* galena (PbS) in Fm-3m, (001) surface, 12.0 Å film: AM05 conduction band minimum below the vacuum level 3.15 eV; vs experiment: PbS (Fm-3m): electron affinity = 4.6 eV (300 K)
* Mo4S6SeTe in P3m1, P substituting for S (site 5 of 6), 1 in 18: PBE+D3(BJ) (remark: doubtful) net spin magnetization integrated over the cell 0.167 μ_B, maximum local spin moment 0.022 μ_B